Computed values

According to RPBE//r2SCAN+rVV10, a neutral O atom on As's site in clean β2(2×4) reconstruction of GaAs(001) (surface cell area 2.55 nm²) (remark: r2SCAN+rVV10 missed its lab check; includes a rearrangement of the surface; the dopant has lost some of that site's bonds) has an E$_{seg}$, 7th atomic layer → surface layer, negative if favorable of -0.21 eV, a segregation energy from the seventh atomic layer to the third atomic layer (a fourfold site) (negative if favourable) of -0.52 eV, a segregation energy from the seventh atomic layer to the third atomic layer (a threefold site next to one anion) (negative if favourable) of -0.95 eV and an energy of segregation from the seventh to the fifth atomic layer, negative when favourable of -0.30 eV.